Simulation summary

- D019 Ti3Sn (P63/mmc), -1% biaxial strain in the (0001) plane: PET-OMAD-S (machine-learned potential) mean atomic volume 17.1 Å³/atom
- AuBGeS4 (I-4): MS0 calculated minimum direct energy gap 1.769 eV
- Na2LiFeH6 (P-3m1), spins parallel: MS-PBEl magnetization M 0.10 μB/atom
- Cd5HgSTe5 (Pmm2, orthorhombic): r2SCAN+D3(BJ) calculated minimum direct energy gap 0.740 eV
- Cd2CoMn (P4/mmm, tetragonal): GGA-PBEsol density of states N(E) averaged over approximately EF ± 0.2 eV 0.753 states/eV per atom, mean Fermi velocity ⟨vF⟩ 3.332 10⁵ m/s, spin polarization near the Fermi level -55.52 %, maximum spin magnetic moment on a single atom 3.510 Bohr magnetons, volumetric magnetocrystalline anisotropy Kmc (positive for easy axis, negative for easy plane) -0.222 MJ/m³, orbital contribution to the magnetic moment of the most magnetic element 0.012 Bohr magnetons
- Fe4InTi (F-43m, cubic): r²SCAN (remark: doubtful) elastic stiffness c44 93.66 GPa, maximum spin magnetic moment on a single atom 2.493 Bohr magnetons, orbital contribution to the magnetic moment of the most magnetic element 0.042 Bohr magnetons, νH 0.229, longitudinal sound velocity vl (polycrystalline) 5.436 km/s, vt (polycrystal) 3.222 km/s
- BaZnO2 (P4/nmm): HSE06 calculated minimum direct energy gap 4.301 eV
- Re2S2SeTe, two-dimensional (2D) nanosheet: TASK (remark: doubtful) work function Φ 4.63 eV
- Br5Cs2Ni (P4/mmm, tetragonal): HSE06 calculated energy gap 1.10 eV
- Li4Na2O6U (P-3m1, trigonal): GAM mean atomic volume 13.9 Å³/atom
- BaSrZn2 (R3m, rhombohedral): HSEsol calculated energy gap 0.00 eV
- CdMgSSe (Pmm2): SevenNet-l3i5 (machine-learned potential) mean atomic volume 26.5 Å³/atom
- ethenetetracarbonitrile (Pm-3m, cubic): TASK calculated minimum direct energy gap 4.227 eV
- indium monoantimonide (P-6m2, hexagonal): mBEEF density of states N(E) averaged over approximately EF ± 0.2 eV 0.494 states/eV per atom, mean Fermi velocity ⟨vF⟩ 11.92 10⁵ m/s
- Au2CdS4Sn (I-42m, tetragonal): TPSS (remark: doubtful: it includes the strain energy of another functional's geometry) heat of formation -0.12 eV per atom
- CrMo2NPt (P4/mmm, tetragonal): MN15-L (remark: doubtful) density of states N(E) averaged over approximately EF ± 0.2 eV 0.703 states/eV per atom, spin polarization near the Fermi level 10.79 %, maximum spin magnetic moment on a single atom 2.929 Bohr magnetons